r²SCAN+D3(BJ) predicts that C2CuN2Se2 [C2/m, monoclinic] has a density of states within about 0.4 eV of the Fermi level of 0.212 states/eV per atom, a spin polarisation near the Fermi level of -10.75 % and a largest spin moment on one atom of 0.266 μB. r²SCAN+rVV10 gives Nb3PtS6Se2 [P3m1, trigonal] a density of states within about 0.4 eV of the Fermi level of 0.431 states/eV per atom. DFT-r2SCAN predicts that InAl2NAs2 [P3m1, trigonal] (on the lattice of InGa2NAs2) has a density of states within about 0.4 eV of the Fermi level of 0.087 states/eV per atom. DFT (LDA) predicts that Mn3PtNi2 [Pmma] has a density of states within about 0.4 eV of the Fermi level of 1.007 states/eV per atom, a spin polarisation near the Fermi level of -11.48 % and a largest spin moment on one atom of 3.389 μB. DFT-PBEsol gives AuCu5 [Pmmn] (+0.75% uniaxial strain along [001]) a density of states within about 0.4 eV of the Fermi level of 0.299 states/eV per atom, an energy relative to the unstrained cell of 0.296 meV/atom and a uniaxial stress, positive in tension of 1.139 GPa. r²SCAN+D3(BJ)-ATM predicts that HfTiV2Se2Te6 [P1] has a density of states within about 0.4 eV of the Fermi level of 0.484 states/eV per atom, a spin polarisation near the Fermi level of 53.38 % and a largest spin moment on one atom of 1.740 μB. HSE06+D3(BJ) gives ZrTi3Se8 [R-3m, rhombohedral] a density of states within about 0.4 eV of the Fermi level of 0.108 states/eV per atom, a shear modulus (Hill average) of 22.34 GPa, a Young's modulus (Hill average) of 57.40 GPa, an elastic constant C11 of 124.7 GPa, an elastic constant C12 of 26.36 GPa and an elastic constant C13 of 14.96 GPa. DFT (LDA) gives Mg4Nb4FeRu3Ni4 [P-43m, cubic] a density of states within about 0.4 eV of the Fermi level of 0.784 states/eV per atom.